Computed values

r2SCAN and r2SCAN+rVV10 run on BaP (P-62m) (remark: signs depend on the cell's orientation) finished: linear electrooptic coefficient r11 (ionic term) = -0.34 pm/V